| Compound | Space group | Functional | Remark | Formation energy per atom [eV/atom] |
|---|---|---|---|---|
| Fe2RuBa3O9 | P-3m1, trigonal | OFR2 | doubtful: it includes the strain energy of another functional's geometry | -2.05 |